Simulation summary

At the optB88-vdW//rev-vdW-DF2 level, the dissociation of adsorbed Zn(C2H5)F into adsorbed Zn(C2H5) and F on W(110) (remark: the same calculation in rev-vdW-DF2 missed its lab check; an adsorbate has partly split; no saddle, as the path falls straight to the products; the top lies below the separated reactants or products) shows a maximum energy along the proposed reaction path, relative to the adsorbed reactant of -0.03 eV.
At the GGA-PBEsol level, the point defect Fe_i in c-boron nitride (net charge +2 e) (remark: from a small supercell, whose images affect the defect strongly; rough, as an atom is too loosely held to be harmonic) shows a radial force constant kr between Fe and each of its 4 nearest B neighbours of 17.7 eV/Å², a radial force constant kr between Fe and each of its 3 nearest N neighbours of 17.8 eV/Å² and a radial spring constant between iron and the 4th to 6th closest nitrogen atoms of 15.3 eV/Å².
At the r2SCAN with HSE06 band edges + a polaron self-interaction correction level, the point defect Sc_Hf in m-hafnium(IV) oxide (remark: a charge may not be stable; this method missed its lab check on levels) shows a 0–0 transition energy for electron capture starting from charge state 0 of 4.88 eV, a relaxation energy for electron capture in charge state 0 of 1.06 eV, a mean energy of the phonons coupled to electron capture by a center of charge 0 of 51 meV, a HR factor S, lower limit (e⁻ capture, charge state 0) of 20.9, a classical CC-diagram barrier to nonradiative electron trapping by a defect of charge 0 of 3.45 eV and a spectral width of the emission at T = 300 K (e⁻ capture, initial q = 0) of 0.63 eV.
According to B3LYP-D4/C-PCM with no outer waters, the [RuF5(OH)]²⁻ anion in water (triplet state, octahedral geometry) has a shortest bonded Ru–F distance of 1.916 Å, a Ru–F bond length (max) of 2.010 Å and a r(Ru-OH) of 1.943 Å.
At the ωB97M-V/C-PCM//B3LYP-D4 level, NH3-assisted hydrolysis of the Ge–Ge bond in the germanium cluster model Ge(GeH3)(OH)2-GeH3 in aqueous solution (extra explicit waters: 3, etchant: 1 M, mechanism: associative) (remark: this method missed its lab check; ωB97M-V's barriers for Ge and SiGe are far above those from measured etch rates) shows a Gibbs energy of activation at 25 °C taken as the largest increase from the reactants or any preceding minimum of 98.3 kJ mol⁻¹ and a log10 of the reaction rate per bond in 1/s from the Eyring equation at 25 °C with 1 M etchant of -4.4.
According to ωB97M-V//ωB97X-D3(BJ), the gas-phase dissociation MgH(OEt)⁺ → Mg(OEt) + H⁺ (remark: not checked against measurements) has a dissociation energy at 0 K of 7.63 eV.
According to scalar-relativistic r2SCAN, an isolated system of one neutral rhodium atom and one neutral osmium atom (lowest electronic state found, head-on collision, vs. center-of-mass energy) (remark: not checked against measurements; lacks spin-orbit coupling, which matters here) has a minimum interatomic separation R_min in a collision at 1 eV of 1.760 Å, a minimum interatomic separation R_min in a collision at 3 eV of 1.694 Å, a minimum interatomic separation R_min in a collision at 10 eV of 1.558 Å, a minimum interatomic separation R_min in a collision at 30 eV of 1.389 Å and a minimum interatomic separation R_min in a collision at 100 eV of 1.169 Å.
At the ωB97M-V/SMD//B3LYP-D4 level, the aqueous cleavage of the B-O bond of [B(OH)2F-OSiH3]⁻ (a cluster model of borosilicate glass) by H3PO4 (with 3 extra water molecules treated explicitly, 1 mol L⁻¹ etchant, via a dissociative pathway) (remark: this method missed its lab check) shows a gas-phase electronic contribution to the activation free energy at 25 °C of 65.6 kJ mol⁻¹, a solvation part of ΔG_act (continuum model, T = 25 °C) of -30.4 kJ mol⁻¹, a zero-point energy contribution to the Gibbs free energy of activation at 25 °C of -2.2 kJ mol⁻¹, a thermal enthalpy term in the activation free energy at 25 °C of 0.2 kJ mol⁻¹ and a −TΔS‡ at 25 °C of -0.7 kJ mol⁻¹.
At the r²SCAN level, Ag on Al's site in wurtzite AlN (P63mc) (charge -2) shows an average partial charge from Bader analysis of 4 nitrogen atoms 2.2 Å away from the defect center of -2.24 e, an average partial charge from Bader analysis of 3 aluminum atoms 3.0 Å away from the defect center of 2.40 e, an average partial charge from Bader analysis of 6 aluminum atoms 3.1 Å away from the defect center of 2.40 e and an average partial charge from Bader analysis of 2 aluminum atoms 3.2 Å away from the defect center of 2.40 e.
At the B3LYP-D4/C-PCM level, the first transition state in the aqueous cleavage of the Si-N bond of Si(NHSiH3)3-NH2 (a cluster model of silicon nitride) by HF with H3PO4 (3 further explicit waters, etchant at 1 mol/L, its parts already together, associative path; at this point: Si-O forms) shows a Si(central)–N(leaving) bond length of 1.921 Å, an imag. freq. (abs. value) of 64 cm⁻¹, a forming Si–O bond distance of 2.409 Å and an angle of the bond being formed to the leaving-group bond of 174 °.
At the r²SCAN level, a Ga atom (neighbours O at 1.82, 1.83, 1.84 and 2.10 Å; nearest metal Ga at 2.83 Å; 2.32 Å from the defect) at an O vacancy (charge +1; the missing O was bonded to 3 Ga; nearest metals Ga at 1.9 Å, Ga at 2.3 Å, Zn at 2.8 Å, Ga at 3.0 Å and Zn at 3.4 Å) in amorphous GaZnO_x (Ga/Zn = 1/1) (remark: not checked against measurements; a learned potential made the glass; this method's Ga and In couplings were 30 to 70% too small in two measured radicals; the isotropic part lacks core polarization; this form is never the stable one in HSE06) shows an a_iso for ⁶⁹Ga of 65.6 MHz, a smallest-magnitude principal value of the ⁶⁹Ga hyperfine tensor of 61.4 MHz, a ⁶⁹Ga hyperfine principal value (intermediate in magnitude) of 61.5 MHz and a largest-magnitude principal value of the ⁶⁹Ga hyperfine tensor of 73.9 MHz.
According to harmonic transition-state theory on rev-vdW-DF2, the reaction TiCpCl3* + SiCl3* → TiCpCl2* + SiCl4* on Si-terminated TiSi(210) (axes b < c < a) (remark: this method missed its lab check on barriers) has a 200 °C forward rate constant per site at unit coverages, log10(k/s⁻¹) of 0.1, a 300 °C forward rate constant per site at unit coverages, log10(k/s⁻¹) of 2.5, a 400 °C forward rate constant per site at unit coverages, log10(k/s⁻¹) of 4.1 and a log10(k_rev/s⁻¹) at 300 °C, per site at unit coverages of 13.1.
At the r2SCAN+rVV10 level, polar Pca2₁ ZrO2 containing Y on 12.5% of cation sites together with compensating O-site vacancies on 3.12% of O sites ((111)-oriented film at 0% biaxial strain, single Zr28Y4O62 special quasirandom structure) (remark: a more distorted form of the stress-free polar phase is lower) shows a V/N_cation of 34.78 Å^3, an average polar anion displacement relative to the fluorite structure of 0.241 Å and a (σxx + σyy)/2 with z along the plane normal, tensile positive of 0.6 GPa.
According to LC-ωPBE-D3(BJ)/SMD//B3LYP-D4, the aqueous cleavage of the Si-N bond of Si(NH2)3-NH2 (a cluster model of silicon nitride) by HO2⁻ (keeping its O-O bond) (3 further explicit waters, etchant at 1 mol/L, associative path) (remark: this method missed its lab check) has a Gibbs free energy of association of the separated reactants into the reactant complex at 25 °C of 16.2 kJ mol⁻¹, a relative Gibbs energy of TS1 (Si-O formation, 25 °C, separated reactants taken as zero) of 51.1 kJ mol⁻¹, a free energy of intermediate 1 (adduct) at 25 °C with respect to the separated reactants of 39.6 kJ mol⁻¹, a Gibbs energy ΔG of the 2nd intermediate (addition complex) relative to the infinitely separated reactants at 25 °C of 10.7 kJ mol⁻¹, an Int3 adduct free energy vs. free reactants (25 °C) of 15.6 kJ mol⁻¹ and a Gibbs free energy of TS3 (Si-N bond cleavage) relative to the separated reactants at 25 °C of 22.6 kJ mol⁻¹.
According to transition-state theory with Eckart tunneling on PBE0-D3(BJ)//ωB97X-D3(BJ), the gas-phase ligand exchange Rh(acac)(cod) + Al(CH3)3 → Rh(CH3)(cod) + Al(acac)(CH3)2 (acac: acetylacetonate, cod: 1,5-cyclooctadiene) (remark: not checked against measurements; in ωB97M-V at 300 °C it's limited by collisions, so only an upper bound; one step's saddle wasn't found in DFT; overstated, as the saddle lies below the reactants) has a log10(k∞/cm³ molecule⁻¹ s⁻¹) at 100 °C of -9.5, a log10(k∞/cm³ molecule⁻¹ s⁻¹) at 200 °C of -9.5, a log10(k∞/cm³ molecule⁻¹ s⁻¹) at 300 °C of -9.9 and a log10(k∞/cm³ molecule⁻¹ s⁻¹) at 400 °C of -10.7.
At the r2SCAN-D4/SMD//B3LYP-D4 level, the aqueous cleavage of the Si-H bond of SiH(SiH3)2-H (a cluster model of silicon) by water (helped by NH3) (3 further explicit waters, etchant at 1 mol/L, associative path) (remark: this method missed its lab check; the change with temperature is unreliable) shows a log10 of the reaction rate per bond in 1/s from the Eyring equation at 80 °C with 1 M etchant of 0.2.
According to r²SCAN, an O atom (bonded to 4 Zn at 1.95 to 2.04 Å) in amorphous GaZnO_x (Ga/Zn = 1/5) (non-defective cell, melt-quench realization 1) (remark: such values missed their lab check; a learned potential made the glass) has an electric quadrupole coupling constant C_Q of the O-17 nucleus of 1.90 MHz and an electric field gradient asymmetry parameter of 0.54.
At the DD-PBE0 level, N_O in low-density a-InGaZnO4 (5.53 g/cm³) (site-averaged, Fermi level at the conduction band minimum (n-type limit), ½N2 and ½O2 references) (remark: a learned potential made the glass; not checked against measurements, and a related check on crystals missed; a single hole may be bound too weakly) shows a charged-state formation energy (q = 0) of 4.69 eV.
At the r²SCAN level, a free-standing [10-10] nanowire (d = 0.46 nm) of WC (tungsten monocarbide) (No. 187) (wire stoichiometry W4C4, 8 atoms in the 1D unit cell) (remark: not checked against measurements; partly reconstructed from the ideal cut) shows an energy ΔE above the bulk crystalline phase (T = 0 K) of 2.157 eV per atom and an effective surface energy γ_eff at 0 K (excess energy per nominal area) of 3.79 J/m^2.
At the ωB97X-D3(BJ) level, gaseous SnH2(iPr)⁺ (singlet, cation of: dihydrido(isopropyl)tin) shows a Hirshfeld charge on Sn of 0.84 e, a stockholder (Hirshfeld) charge on each H atom attached solely to the central Sn of -0.02 e and a Hirshfeld charge of the iPr ligand of 0.19 e.
At the r2SCAN+rVV10 level, a free-standing (110) film of 4 cation layers cut from rutile (P42/mnm) TiO2 (2×1 cell, with 2 × (O replaced by NH) on each face per 38 Å² cell) (remark: not checked against measurements; sensitive to the arrangement of H; the k-mesh can miss a band edge) shows an Eea relative to the bulk conduction-band edge (mean of both sides) of 3.65 eV.
According to optB88-vdW//rev-vdW-DF2, the reaction Mo((CH3)3CN)Cl* → Mo((CH3)3CN)* + Cl* on Mo(110) (remark: this method puts whole depositions too far uphill; a bond is so stretched that an adsorbate may be little more than its pieces; a ligand is bound by another atom than usual) has a reaction energy relative to isolated adsorbed species, without coadsorbate interactions of -0.28 eV.
At the optB88-vdW//rev-vdW-DF2 level, AlCl adsorbed on the Co(0001) surface (remark: the same calculation in rev-vdW-DF2 missed its lab check) shows an energy of adsorption (negative = exothermic) of -2.61 eV and a reaction energy of formation from solid aluminum, gaseous HCl and gaseous H2 of -2.41 eV.
At the r2SCAN+rVV10 level, atomic Cl adsorbed on GaN(0001), with OH on three in four of the top Ga atoms and H2O on the rest (coverage 0.95 per nm²) (remark: the slab has an unscreened polarization field; the surface is metastable, as it has a lower form) shows a shortest bond length between an Cl atom of the adsorbate and an O atom of the surface of 2.33 Å and a closest H···Cl hydrogen-bonding contact, surface O-H as donor of 2.19 Å.